Simulation summary

Crystal	Space group	Theory	Net moment [μB per atom]
NaLi5LaSb3	R3m	r2SCAN+rVV10	0.0
V$_{17}$S$_{32}$	C2/m	r²SCAN	0.4